We ran r²SCAN on Sr3Ga2Cu2O5Se2 (No. 139) (-0.5% uniaxial strain parallel to [100]) and found that its calculated smallest valence-to-conduction band gap at the same k-point is 0.267 eV. When CaGa2Se2Te2 (No. 66) is calculated with r2SCAN+rVV10, the calculated smallest valence-to-conduction band gap at the same k-point is 1.381 eV. When C28H16N2 (No. 15) is calculated with HSE06+D3(BJ), the calculated smallest valence-to-conduction band gap at the same k-point is 2.241 eV and the directional harmonic mean hole mass ⟨1/mh*⟩⁻¹ is 5.674 m_0. We ran HSE on GaAl5As4Sb2 (No. 156) (sheared by +1.8% between the [0001] and [1-100] axes) and found that its calculated smallest valence-to-conduction band gap at the same k-point is 0.572 eV, its strain energy per atom is 0.814 meV atom⁻¹ and its shear stress component is 0.570 GPa. When C3H3N7O3 (No. 2) is calculated with CAM-B3LYP, the calculated smallest valence-to-conduction band gap at the same k-point is 7.515 eV. We ran AM05 on KNa4Br5 (No. 71) and found that its calculated smallest valence-to-conduction band gap at the same k-point is 4.088 eV. We ran GW (G₀W₀@PBEsol) on Mg2SnCdSe4 (C2/m) (-0.75% biaxial strain in the (010) plane) and found that its calculated smallest valence-to-conduction band gap at the same k-point is 2.082 eV. When NaH2PO4 (No. 43) is calculated with HSE, the calculated smallest valence-to-conduction band gap at the same k-point is 7.490 eV. We ran DFT-LDA on C8H6CrSe4 (P-1) and found that its calculated smallest valence-to-conduction band gap at the same k-point is 1.679 eV. We ran evGW0@PBEsol on Pb2Ga2O5 (No. 71) (at the lattice parameters of Pb2Al2O5) and found that its calculated smallest valence-to-conduction band gap at the same k-point is 3.696 eV. When Cu4In2Al2S6TeSe (No. 1) (pressure: 2 GPa) is calculated with HSE, the calculated smallest valence-to-conduction band gap at the same k-point is 1.922 eV. We ran HSE on Ag2CdGeS3Se (No. 8) and found that its calculated smallest valence-to-conduction band gap at the same k-point is 1.414 eV. When Ca3AsClBr2 (No. 123) is calculated with HSE, the calculated smallest valence-to-conduction band gap at the same k-point is 2.589 eV. When Rb2SCl4Br2 (I4/mmm) is calculated with GGA-PBEsol, the calculated smallest valence-to-conduction band gap at the same k-point is 2.060 eV. We ran SCAN0 on GeSi5 (No. 13) and found that its calculated smallest valence-to-conduction band gap at the same k-point is 1.843 eV. When Mg2PbCl6 (P-31m) (+3% biaxial strain in the (0001) plane) is calculated with RS-DDH, the calculated smallest valence-to-conduction band gap at the same k-point is 6.125 eV.